Computed values

The (11-20) surface of Hf3ZrCN2 (space group R3m) (6.4 Å film) was studied in LDA, where its vacuum work function equals 3.1 eV.
tetragonal VPt7(100) surface (space group I4/mmm) (9.7 Å thin film) was studied in r2SCAN, where its vacuum work function equals 5.4 eV.
Within PBEsol, the (110) surface of CaWF6 (space group Fm-3m) (8.9 Å film) is found to have a vacuum work function of 3.2 eV.
Within r²SCAN+SOC, the (100) surface of LaIrZn (space group Pnma) (10.6 Å film) is found to have a vacuum work function of 4.0 eV.
Within PBEsol+D3(BJ), tetragonal SrAgGe3(100) surface (space group I4mm) (6.8 Å thin film) is found to have a vacuum work function of 3.9 eV.
monoclinic Au3Sn2Sb2(110) surface (space group C2/m) (8.1 Å thin film) was studied in BLYP, where its vacuum work function equals 4.0 eV.
Within HSE06, a (10-10) surface slab of platinum (thickness ≈ 10 Å, Ir substituted for the outermost Pt) is found to have a vacuum work function of 5.7 eV.
A (001) surface slab of Cu2Al (approximately 8 Å in thickness, {0001}-oriented in the parent hexagonal frame, indium in place of the outermost aluminum) was studied in TM, where its vacuum work function equals 4.3 eV.
hexagonal MgLaCu2(10-10) surface (space group P63/mmc) (4.0 Å thin film) was studied in HSE03, where its vacuum work function equals 2.9 eV.
Within HSE06, the (100) surface of InAlSe2 (space group I4/mcm) (12.2 Å film) is found to have a vacuum work function of 5.3 eV.
Within HSE06, tetragonal Ti5WCo4(110) surface (space group P4/mmm) (6.4 Å thin film) is found to have a vacuum work function of 4.5 eV.
tetragonal Ni8In(100) surface (space group I4/mmm) (7.6 Å thin film) was studied in PBEsol, where its vacuum work function equals 4.5 eV.
monoclinic Au7Ag2In2(110) surface (space group C2/m) (18.6 Å thin film) was studied in BLYP, where its vacuum work function equals 4.0 eV.
Within optPBE-vdW, rhombohedral ScPt3Ga3(10-11) surface (space group R-3) (11.0 Å thin film) is found to have a vacuum work function of 4.6 eV.
tetragonal CrAl(101) surface (space group P4/nmm) (10.6 Å thin film) was studied in rMGGAC, where its vacuum work function equals 3.8 eV.
The (101) surface of Zr4CoPt (space group P4/mcc) (6.2 Å film) was studied in PBEsol, where its vacuum work function equals 3.7 eV.
The (010) surface of CaSn2Se3 (space group C2/m) (6.3 Å film) was studied in LDA, where its vacuum work function equals 5.0 eV.
A (110) surface slab of TiCo2Si (thickness ≈ 8 Å, Ni substituted for the outermost Co) was studied in HSEsol (remark: doubtful), where its vacuum work function equals 4.6 eV.
Within HISS, tetragonal La2Y4Sn3O2(101) surface (space group I4/mmm) (9.1 Å thin film) is found to have a vacuum work function of 2.6 eV.
tetragonal Nb4W5(100) surface (space group I4/mmm) (4.8 Å thin film) was studied in LDA, where its vacuum work function equals 3.5 eV.
Within r2SCAN, a (010) film of Sr3Al2Ge2 (about 7 Å thick) is found to have a vacuum work function of 3.4 eV.
The (110) surface of La3Zn2 (space group I4/mmm) (7.9 Å film) was studied in r2SCAN, where its vacuum work function equals 3.0 eV.
hexagonal Zr2V3Pt(10-10) surface (space group P63/mmc) (8.8 Å thin film) was studied in r2SCAN, where its vacuum work function equals 3.6 eV.
Within r2SCAN, tetragonal Co2PtAl3(101) surface (space group P4/mmm) (10.7 Å thin film) is found to have a vacuum work function of 3.9 eV.